Crystal  Symmetry  Case  Method  Remark  Result
gaseous RuFCl2⁻  -  quintet, anion of: dichlorofluororuthenium  ωB97X-D3(BJ)  -  Ru-F distance 1.982 Å; Ru-Cl distance (center to ligand) 2.357 Å; Cl-Ru-Cl angle 121 degrees; Cl-Ru-F angle 120 degrees
gas-phase reaction RuOF4 + HCl → RuOClF3 + HF  -  -  ωB97X-D3(BJ)  -  Ru-F distance (reacting bond in the first reactant) 1.83 Å; Ru-F Mayer bond order (reacting bond in the first reactant) 0.83; Hirshfeld charge on the Ru in the first reactant 1.00 e; H-Cl distance (reacting bond in the second reactant) 1.28 Å; H-Cl Mayer bond order (reacting bond in the second reactant) 0.99
RuClF4···AlCl2F product complex formed by gas-phase ligand exchange between RuF5 and AlCl3  -  multiplicity = 4  ωB97X-D3(BJ)  spin-contaminated  Ru-F distance (bond that the reaction breaks) 4.16 Å; Ru-F Mayer bond order (bond that the reaction breaks) 0.00; Al-Cl distance (bond that the reaction breaks) 4.68 Å; Al-Cl Mayer bond order (bond that the reaction breaks) 0.00; Ru-Cl distance (bond that the reaction forms) 2.17 Å; Ru-Cl Mayer bond order (bond that the reaction forms) 1.22
association complex formed by RuF5 and Zn(C2H5)2 in the gas phase before they exchange ligands to yield Ru(C2H5)F4 and Zn(C2H5)F  -  multiplicity = 4  ωB97X-D3(BJ)  spin-contaminated  Ru-F distance (bond that the reaction breaks) 2.12 Å; Ru-F Mayer bond order (bond that the reaction breaks) 0.42; Zn-C distance (bond that the reaction breaks) 2.34 Å; Zn-C Mayer bond order (bond that the reaction breaks) 0.37; Ru-C distance (bond that the reaction forms) 4.05 Å; Ru-C Mayer bond order (bond that the reaction forms) 0.00
RuF5 + N2H4 → Ru(NH2NH)F4 + HF protolysis transition state in the gas phase  -  doublet reaction channel  ωB97X-D3(BJ)  -  Ru-F distance (breaking bond) 2.05 Å; Ru-F Mayer bond order (breaking bond) 0.52; H-N distance (breaking bond) 1.15 Å; H-N Mayer bond order (breaking bond) 0.63; Ru-N distance (forming bond) 2.01 Å; Ru-N Mayer bond order (forming bond) 1.35
cubic copper (Cu)  Fm-3m  Ru-F complex formed by replacing two Cu atoms with one Ru and one F, 108 atoms in the defect-free supercell  r²SCAN  -  Ru-F distance (in the most stable configuration found) 4.34 Å
RuHF4···Al(CH3)2F product complex formed by gas-phase ligand exchange between RuF5 and AlH(CH3)2  -  multiplicity = 4  ωB97X-V  -  Ru-F distance (bond that the reaction breaks) 3.73 Å; Ru-F Mayer bond order (bond that the reaction breaks) 0.00; Al-H distance (bond that the reaction breaks) 3.22 Å; Al-H Mayer bond order (bond that the reaction breaks) 0.00; Ru-H distance (bond that the reaction forms) 1.53 Å; Ru-H Mayer bond order (bond that the reaction forms) 0.97
RuOF4 + AlCl3 → RuOClF3 + AlCl2F (gas-phase ligand exchange)  -  -  ωB97X-D3(BJ)  -  Ru-F distance (reacting bond in the first reactant) 1.83 Å; Ru-F Mayer bond order (reacting bond in the first reactant) 0.83; Hirshfeld charge on the Ru in the first reactant 1.00 e; Al-Cl distance (reacting bond in the second reactant) 2.07 Å; Al-Cl Mayer bond order (reacting bond in the second reactant) 1.27; Hirshfeld charge on the Al in the second reactant 0.54 e
the gas-phase ligand exchange RuOF4 + Al(CH3)3 → RuO(CH3)F3 + Al(CH3)2F  -  -  ωB97X-D3(BJ)  -  Ru-F distance (reacting bond in the first reactant) 1.83 Å; Ru-F Mayer bond order (reacting bond in the first reactant) 0.83; Hirshfeld charge on the Ru in the first reactant 1.00 e; Al-C distance (reacting bond in the second reactant) 1.96 Å; Al-C Mayer bond order (reacting bond in the second reactant) 1.05; Hirshfeld charge on the Al in the second reactant 0.59 e
gaseous RuF⁻  -  quintet, anion of: ruthenium monofluoride  ωB97X-D3(BJ)  -  Ru-F distance 2.009 Å
association complex formed by RuOF4 and AlH3 in the gas phase before they exchange ligands to yield RuH(O)F3 and AlH2F  -  2S+1 = 1  ωB97X-D3(BJ)  -  Ru-F distance (bond that the reaction breaks) 1.92 Å; Ru-F Mayer bond order (bond that the reaction breaks) 0.58; Al-H distance (bond that the reaction breaks) 1.61 Å; Al-H Mayer bond order (bond that the reaction breaks) 0.87; Ru-H distance (bond that the reaction forms) 2.88 Å; Ru-H Mayer bond order (bond that the reaction forms) 0.08
RuF5 + SiH2Cl2 → RuClF4 + SiH2ClF (gas-phase ligand exchange)  -  -  ωB97X-D3(BJ)  -  Ru-F distance (reacting bond in the first reactant) 1.83 Å; Ru-F Mayer bond order (reacting bond in the first reactant) 0.89; Hirshfeld charge on the Ru in the first reactant 1.02 e; Si-Cl distance (reacting bond in the second reactant) 2.04 Å; Si-Cl Mayer bond order (reacting bond in the second reactant) 1.18; Hirshfeld charge on the Si in the second reactant 0.35 e